DFT results

MACE-MPA-0 (machine-learned potential) predicts that LaYCu2O2Te2 [P4mm, No. 99] (remark: without LO-TO splitting) has a top optical phonon of 418 cm-1. DFT-PBEsol predicts that Al4NPAs2 [P-42m, No. 111] (+1% biaxial strain parallel to (001)) (remark: without LO-TO splitting) has a top optical phonon of 492 cm-1. DFT-r2SCAN gives MoPt4 [I4/m] (-1% biaxial strain in the (001) plane) a volume of 15.1 Å³/atom. DFT-r2SCAN predicts that Ca4AuCu [I422, No. 97] has a density of states within about 0.2 eV of the Fermi level of 0.678 states/eV per atom. PET-OMAD-S (machine-learned potential) predicts that V3Te [Pm-3n, No. 223] has a bulk modulus of 183 GPa. SCAN+rVV10 gives NiPdO2 [I4122] (remark: doubtful: it includes the strain energy of another functional's geometry) an energy of mixing from PdO and NiO in the P42/mmc structure of 24.38 meV/atom. mBEEF predicts that ordered Al0.625In0.375 [Amm2, No. 38] has a density of states within about 0.4 eV of the Fermi level of 0.412 states/eV per atom. PBEsol+D3 predicts that GaPO4 [I-4] (+1.5% uniaxial strain along [110]) has an energy relative to the unstrained cell of 0.236 meV/atom and a uniaxial stress, positive in tension of 0.381 GPa.